Simulation summary

(100) CaAgNiP₂ surface [I-4m2, No. 119], 4.0-Å-thick slab; DFT-PBEsol; vacuum work function 3.3 eV
(010) NiSi surface [Pmmn, No. 59], 9.8-Å-thick slab; DFT-PBEsol; vacuum work function 5.0 eV [experimental value: NiSi (Pnma): work function 4.84 eV (approximate value)]